Computed values

compound & case & method & remark & initial-state O 1s core-level binding energy shift relative to the O average in the defect-free film [eV] & initial-state ΔBE(O 1s) vs. the same atom without the defect [eV] \\
\hline
amorphous InGaZnO$_4$ quenched at 270 K/ps & O atom (neighbours Ga at 1.82 Å (which has 4 O), Zn at 1.88 Å (4 O), Zn at 2.14 Å (4 O), In at 2.26 Å (5 O); 2.81 Å from the defect) at an O vacancy holding two H (charge 0; as two H on metals; the missing O was bonded to 2 In and 1 Ga; nearest metals Ga at 1.8 Å, In at 2.3 Å, Zn at 2.8 Å, In at 2.9 Å and Zn at 3.5 Å) & DFT-r2SCAN & not checked against measurements; a learned potential made the glass; includes a lasting rearrangement of the glass; with the core hole its sign may differ & 0.34 & -0.51 \\